At the rev-vdW-DF2 level, the reaction MoH2(cyclo[CCHCHCHCH])(Cp)* → MoH2(Cp)* + cyclo[CCHCHCHCH]* on Mo(111) (remark: this method puts whole depositions too far uphill) shows a reaction energy relative to isolated adsorbed species, without coadsorbate interactions of -0.23 eV.
At the r2SCAN+rVV10//rev-vdW-DF2 level, the surface reaction CH3CH2C(O)CHCHCHC(ads) + O(ads) → CH3CH2C(O)CHCCHC(ads) + OH(ads) on Ru(0001) (remark: not checked against measurements) shows a reaction energy relative to isolated adsorbed species, without coadsorbate interactions of 0.51 eV.
According to ωB97M-V//r2SCAN+rVV10, the reaction Mo(cht)(CO)3 → Mo(cht)(CO)2* + CO (Mo(cht)(CO)3 = tricarbonyl(cycloheptatriene)molybdenum) at a full inhibitor layer of (dimethylamino)trimethylsilane (bound by SiMe3(NMe2) + H* → SiC3H9* + C2H7N; 2.8 per nm²) on a-SiO2 (4.1 OH/nm²) (supercell area of 1.45 nm²) (remark: not checked against measurements; a spectator ligand has slipped on or left its metal; one patch of a glass that a learned potential made; the slab has a lower form) has a reaction energy from the separated reactants to the adsorbed products of 1.76 eV.